Computed values

Calculations on IrRhNi₄Al₆ in I4mm with optB88-vdW yield a density of states N(E) averaged over approximately E_F ± 0.4 eV of 0.453 states/eV per atom.
Calculations on IrPtRh4Ni2Al8 in Imm2 (-4.5% uniaxial strain along [001]) with BLYP yield a density of states N(E) averaged over approximately E_F ± 0.4 eV of 0.363 states/eV per atom.